| Formula | Space group | Case | Method | Result |
|---|---|---|---|---|
| Lu2TiO5 | Cmcm | (001) surface, 5.1 Å film | HSE06 hybrid DFT | valence band maximum below the vacuum level 5.2 eV |
| LaHf2Pd9 | P4/mmm | - | r2SCAN meta-GGA | lattice parameter a 4.058 Å; c-axis lattice parameter 12.14 Å |
| Co3Cu2Al2 | No. 160 | (11-20) surface, 3.9 Å thick | r2SCAN meta-GGA | avg. NN distance rNN 2.375 Å; vertical distance between the film's topmost and bottommost nuclei 3.023 Å; minimum atomic pair distance r_min 2.170 Å |
| Hf5Se7Te3 | No. 156 | neutral Te vacancy (V(Te)) (site 3 of 3), cell size N_atoms = 45 | r2SCAN+D3(BJ) | average displacement of first-nearest-neighbor atoms away from the defect site 0.289 Å; greatest distance moved by any host atom 0.335 Å |